Simulation summary

Crystal; Space group; Case; Theory; Remark; Result
gas-phase dissociative ionization e⁻ + GeCl3(dmae) → GeCl2(dmae)⁺ + Cl + 2 e⁻; -; dmae: 2-dimethylaminoethoxo; r2SCAN-D4//ωB97X-D3(BJ); not checked against measurements; thermodynamic energy threshold E_thr at 0 K 9.46 eV
CsCl-type NiAl; -; Ga incorporated on the Ni sublattice; r²SCAN; not checked against measurements; "Ω_rel 6.5 Å^3; dE_f/dε for biaxial strain in the (001) plane, tension positive -51 meV/%; dE_f/dε (uniaxial stress ∥ [100], tensile ε > 0) -16 meV/%"
nitrogen substituting for oxygen in amorphous indium gallium oxide with In:Ga = 1:1; -; at an O site originally bonded to In at 2.05 Å, In at 2.06 Å, In at 2.09 Å; HSE06; "a learned potential made the glass; not checked against measurements, and a related check on crystals missed; a single hole may be bound too weakly; one site in one model"; "(+1/0) thermodynamic transition level below the conduction band edge 0.32 eV; (0/-1) thermodynamic transition level below the conduction band edge 0.43 eV; (+1/0) thermodynamic transition level above the valence band edge 2.18 eV; (0/-1) thermodynamic transition level above the valence band edge 2.07 eV"
LuPdIn; P-62m; r2SCAN structure; r2SCAN+SOC; -; "areal ballistic conductance for transport normal to the (0001) plane 0.617 ×10¹⁵ S/m²; areal ballistic conductance for transport normal to the (10-10) plane 0.335 ×10¹⁵ S/m²; areal ballistic conductance for transport normal to the (11-20) plane 0.342 ×10¹⁵ S/m²; areal ballistic conductance for transport normal to the (10-11) plane 0.602 ×10¹⁵ S/m²"
a-Al2O3 (7.2 OH/nm²); -; "reaction C2H5S* + H* → EtSH at a full inhibitor layer of ethanethiol (bound by EtSH + OH* → C2H5S* + H2O; 4.5 per nm²), 1.11 nm² cell"; transition-state theory on HSE06-D3(BJ)//r2SCAN+rVV10; "r2SCAN+rVV10 missed its lab check on layers' densities and losses; an unconfirmed saddle; one patch of a glass that a learned potential made; the slab has a lower form; with estimated vibrations"; "log10(r_net / s⁻¹) per site at 150 °C, competing reactions neglected -3.7; log10(r_net / s⁻¹) per site at 250 °C, competing reactions neglected 0.3; log10(r_net / s⁻¹) per site at 350 °C, competing reactions neglected 3.0; log10(r_net / s⁻¹) per site at 450 °C, competing reactions neglected 4.9"
Si–Si bond scission by OH⁻ in water for the silicon model cluster SiH2(OH)–SiH2F; -; 3 further explicit waters, etchant at 1 mol/L, associative path; ωB97M-V/SMD//B3LYP-D4; this method missed its lab check; "maximum Gibbs energy rise from the reactants or any minimum to a later transition state at 25 °C 43.6 kJ mol⁻¹; log10 of the reaction rate per bond in 1/s from the Eyring equation at 25 °C with 1 M etchant 5.2; per-bond log_10(k_TST/L mol⁻¹ s⁻¹) at 25 °C in the dilute limit 7.4"
Ba + Pt system (two neutral atoms in free space); -; lowest electronic state found, spin-unrestricted; scalar-relativistic r2SCAN; -; "⟨S²⟩ at 0.4 Å 6.01; ⟨S²⟩ at 0.45 Å 6.01; ⟨S²⟩ at 0.5 Å 2.01; ⟨S²⟩ at 0.6 Å 6.01; ⟨S²⟩ at 0.7 Å 2.01; ⟨S²⟩ at 0.8 Å 6.01"
hydroxylated monoclinic ZrO2(-111), with 4.5 bridging OH per nm²; -; "reaction [C2H3O2]* + Zr(NMe2)4 → NMe2* + [C2H3O2]Zr(NMe2)3* (Zr(NMe2)4 = tetrakis(dimethylamido)zirconium) at a full inhibitor layer of acetic acid (bound by AcOH + OH* → C2H3O2* + H2O; 4.5 per nm²), less one molecule per cell,, 1.33 nm² cell, gas at 10 Pa"; transition-state theory on HSE06-D3(BJ)//r2SCAN+rVV10; "not checked against measurements; from a constrained structure, not a true saddle; in the adsorbed product the ligand only bridges to the surface; the constraint may raise the top; the product can fall back, so it assumes a further step that takes 1 s; with estimated vibrations"; "log10(r_net / s⁻¹) per site at 150 °C, competing reactions neglected -13.9; log10(r_net / s⁻¹) per site at 250 °C, competing reactions neglected -15.3; log10(r_net / s⁻¹) per site at 350 °C, competing reactions neglected -16.3"
H-terminated Al0.25Ga0.75N(0001); -; "reaction Mg(C5H5)2(g) + H* → MgC5H5* + C5H6(g) (exchange with a surface group; the molecule's C atom bonds to the surface group's H atom, and the rest of the molecule stays on the surface) at a surface Ga atom, H on three top atoms in four, 1.04 nm² cell"; r2SCAN+rVV10; "not checked against measurements; a higher saddle may lie on the way; a lower path may exist; one random arrangement of the alloy; other bonds change too"; maximum uphill energy along the full pathway through desorption, from any state to any later one 1.77 eV
RuO3* → RuO2* + O* on Ru(0001) precovered with 7.9 CO/nm²; -; 1.02 nm² cell; harmonic transition-state theory on optB88-vdW//rev-vdW-DF2; the same calculation in rev-vdW-DF2 missed its lab check on clean surfaces' barriers; "log₁₀ of the forward rate constant kf (s⁻¹) at 200 °C 13.0; log₁₀ of the forward rate constant kf (s⁻¹) at 300 °C 13.1; log₁₀ of the forward rate constant kf (s⁻¹) at 400 °C 13.1; common logarithm of the rate constant of the back reaction in s⁻¹ per site, at 300 °C and unit coverages 5.6"
InGaZnO4; P2/m; O self-interstitial neighboring Mg incorporated on the Zn sublattice, Ga and Zn ordered in rows, charge +2, atom: In with 6 O at 2.06 to 2.37 Å, 2.3 Å from the defect; PBEsol ΔSCF on r2SCAN geometries; such values missed their lab check, which had only other elements; "In 3d BE shift referenced to the same crystallographic site in the pristine host 0.84 eV; In 3d XPS chemical shift vs. the mean of all indium sites in the defect-free crystal 0.82 eV"
one gold atom on free-standing monolayer 1H-WS2 with a vacancy of one tungsten and all its six sulfur neighbours; -; -; HSE06+rVV10 on r2SCAN+rVV10 geometries; "the same calculation in r2SCAN+rVV10 missed its lab check; the empty opening is metastable"; "binding energy at the most stable site, relative to the free atom (positive = bound) 5.97 eV; energy at the most stable site relative to an adatom on the pristine sheet -5.24 eV"
amorphous gallium-zinc oxide (2:1 Ga:Zn); -; "O atom (bonded to 2 Ga and 1 Zn; 3.00 Å from the defect) at an O vacancy (charge +2; the missing O was bonded to 2 Ga and 2 Zn; nearest metals Ga at 1.8 Å, Zn at 2.3 Å, Zn at 2.6 Å, Ga at 2.6 Å and Zn at 3.0 Å)"; LAK on r2SCAN geometries; "such values missed their lab check; a learned potential made the glass; includes a lasting rearrangement of the glass"; electric quadrupole coupling constant C_Q of the O-17 nucleus 4.88 MHz
WSi2; I4/mmm; freestanding NW (wire axis ∥ [110], D = 0.48 nm), 6 atoms per repeat, as W2Si4; r²SCAN; "partly reconstructed from the ideal cut; magnetic here, unlike the bulk, perhaps spuriously"; "average bond length change upon relaxation from the ideal cut -0.7 %; maximum internuclear distance across the wire 3.3 Å"
splitting of the silicon model compound SiH2(OH)-Si(OH)3 at the Si-Si bond by the F⁻ anion in water; -; 3 further explicit waters, etchant at 1 mol/L, associative path; ωB97M-V/SMD//B3LYP-D4; this method missed its lab check; "ΔG of the reactant complex vs. separated reactants (25 °C) 8.4 kJ mol⁻¹; G(first intermediate, adduct) − G(separated reactants) at 25 °C 19.1 kJ mol⁻¹; Gibbs energy change from the separated reactants to transition state 2 (Si–Si bond scission) at 25 °C 67.2 kJ mol⁻¹; G_rel of intermediate 2 after bond scission and attachment of a new group to the center (25 °C, reference: separated reactants) 58.1 kJ mol⁻¹; relative free energy of TS3 (2 H transfers, 25 °C, isolated reactants = 0) 62.5 kJ mol⁻¹; ΔG(separated reactants → product complex) at 25 °C -109.2 kJ mol⁻¹"
polar orthorhombic (Pca21) ZrO2 with La on 6.25% of the cation sites, Si on 3.12% of the cation sites and compensating vacancies on 1.56% of the O sites; -; stress-free, one quasi-random Zr29La2SiO63 cell, lowest unconstrained path found for polarization reversal in 32 formula units; r²SCAN; "not checked against measurements; its saddle is one of uniform reversal"; ferroelectric switching barrier 30.7 meV per formula unit